| formula | symmetry | method | volume per atom [Å³/atom] |
|---|---|---|---|
| NbPt | P4/mmm | DFT (PBEsol) | 15.8 |